Computed values

With GGA-PBEsol, we obtain for intermetallic Fe5Co6Al (space group Immm, No. 71) a polycrystalline longitudinal sound velocity of 6.526 km/s, an aggregate shear-wave velocity VS of 3.585 km/s and an elastic Debye temperature θD of 534.2 K. With HSE12s, we obtain for BaSr2Te2S (space group C2/c) a polycrystalline longitudinal sound velocity of 3.830 km/s, an aggregate shear-wave velocity VS of 2.232 km/s and an elastic Debye temperature θD of 223.0 K. Calculations on intermetallic Fe4PdNi7 (space group P-1, No. 2) with GGA-PBEsol yield a polycrystalline longitudinal sound velocity of 5.989 km/s, an aggregate shear-wave velocity VS of 3.113 km/s and an elastic Debye temperature θD of 465.2 K. With PET-OMAD-S (machine-learned potential), we obtain for intermetallic MgRhPdZn (space group F-43m, No. 216) a polycrystalline longitudinal sound velocity of 5.030 km/s, an aggregate shear-wave velocity VS of 2.682 km/s and an elastic Debye temperature θD of 369.8 K. Calculations on GaAlInAs2Sb (space group P1, No. 1) with r²SCAN yield a polycrystalline longitudinal sound velocity of 4.650 km/s, an aggregate shear-wave velocity VS of 2.658 km/s and an elastic Debye temperature θD of 294.5 K. With SevenNet-0 (machine-learned potential), we obtain for ordered Ba0.75Ca0.25O (space group Pm-3m, No. 221) a polycrystalline longitudinal sound velocity of 4.688 km/s, an aggregate shear-wave velocity VS of 2.547 km/s and an elastic Debye temperature θD of 309.6 K. With PET-OMat-S (machine-learned potential), we obtain for intermetallic UBi (space group Fm-3m, No. 225) a polycrystalline longitudinal sound velocity of 2.632 km/s, an aggregate shear-wave velocity VS of 1.308 km/s and an elastic Debye temperature θD of 136.8 K. With GGA-PBEsol, we obtain for Rb2KCu3AsP (space group R3m) a polycrystalline longitudinal sound velocity of 2.969 km/s, an aggregate shear-wave velocity VS of 1.433 km/s and an elastic Debye temperature θD of 163.7 K. Calculations on intermetallic Co2Pd2Ni5 (space group C2/m, No. 12) with r²SCAN yield a polycrystalline longitudinal sound velocity of 5.599 km/s, an aggregate shear-wave velocity VS of 2.838 km/s and an elastic Debye temperature θD of 417.4 K. Calculations on the cesium tantalum iodide Cs2TaI6 (space group Fm-3m, No. 225) with PET-OMat-S (machine-learned potential) yield a polycrystalline longitudinal sound velocity of 1.448 km/s, an aggregate shear-wave velocity VS of 0.678 km/s and an elastic Debye temperature θD of 63.14 K. With GGA-PBEsol, we obtain for intermetallic FePd3Cu (space group Cmcm, No. 63) a polycrystalline longitudinal sound velocity of 5.173 km/s, an aggregate shear-wave velocity VS of 2.583 km/s and an elastic Debye temperature θD of 362.7 K. Calculations on GaBP2 (space group Cmmm) with GGA-PBEsol yield a polycrystalline longitudinal sound velocity of 7.319 km/s, an aggregate shear-wave velocity VS of 4.253 km/s and an elastic Debye temperature θD of 553.0 K. Calculations on elpasolite CuNaK2F6 with SevenNet-l3i5 (machine-learned potential) (remark: not the ground state) yield a polycrystalline longitudinal sound velocity of 4.923 km/s, an aggregate shear-wave velocity VS of 2.712 km/s and an elastic Debye temperature θD of 368.1 K. Calculations on zinc-blende BePo (space group F-43m) with HSE yield a polycrystalline longitudinal sound velocity of 3.704 km/s, an aggregate shear-wave velocity VS of 2.216 km/s and an elastic Debye temperature θD of 250.1 K. Calculations on InAlGa8As2P8 (space group C2, No. 5) with MACE-MPA-0 (machine-learned potential) yield a polycrystalline longitudinal sound velocity of 5.683 km/s, an aggregate shear-wave velocity VS of 3.151 km/s and an elastic Debye temperature θD of 373.1 K. Calculations on WO3 (space group Pm-3m) with vdW-DF-C09 yield a polycrystalline longitudinal sound velocity of 7.820 km/s, an aggregate shear-wave velocity VS of 4.333 km/s and an elastic Debye temperature θD of 598.0 K. Measurements on WO3 (phase not stated) find a Debye temperature of 380 K (1 to 55 K, calorimetric, heat capacity). With GGA-PBEsol, we obtain for intermetallic SrCa3Pd4Ag4 (space group Pmm2, No. 25) a polycrystalline longitudinal sound velocity of 4.216 km/s, an aggregate shear-wave velocity VS of 2.176 km/s and an elastic Debye temperature θD of 267.5 K. Calculations on TaW2Mo (space group F-43m) with EAM (force field) yield a polycrystalline longitudinal sound velocity of 5.074 km/s, an aggregate shear-wave velocity VS of 2.710 km/s and an elastic Debye temperature θD of 355.6 K. With PET-OMat-S (machine-learned potential), we obtain for the magnesium sulfide MgS (space group F-43m, No. 216) a polycrystalline longitudinal sound velocity of 6.338 km/s, an aggregate shear-wave velocity VS of 3.107 km/s and an elastic Debye temperature θD of 364.8 K. Calculations on In4SiCS2 (space group I-42m, No. 121) with DFT-LDA yield a polycrystalline longitudinal sound velocity of 4.708 km/s, an aggregate shear-wave velocity VS of 2.473 km/s and an elastic Debye temperature θD of 289.0 K. With r²SCAN, we obtain for GaAlPSb (space group Pm, No. 6) a polycrystalline longitudinal sound velocity of 5.373 km/s, an aggregate shear-wave velocity VS of 3.103 km/s and an elastic Debye temperature θD of 353.5 K. With SevenNet-0 (machine-learned potential), we obtain for intermetallic ScHfIrCu (space group F-43m, No. 216) a polycrystalline longitudinal sound velocity of 3.822 km/s, an aggregate shear-wave velocity VS of 1.193 km/s and an elastic Debye temperature θD of 156.6 K. Calculations on Mg2GeO4 (space group Fd-3m) with rigid-ion Morse (force field) yield a polycrystalline longitudinal sound velocity of 8.186 km/s, an aggregate shear-wave velocity VS of 4.484 km/s and an elastic Debye temperature θD of 682.6 K. As measured, it has a longitudinal speed of sound of 8.54 km/s (spinel, polycrystal) and a transverse speed of sound of 4.9 km/s (spinel, polycrystal). With PET-OMat-S (machine-learned potential), we obtain for intermetallic V2MoFe (space group Fm-3m, No. 225) a polycrystalline longitudinal sound velocity of 6.457 km/s, an aggregate shear-wave velocity VS of 3.481 km/s and an elastic Debye temperature θD of 490.4 K.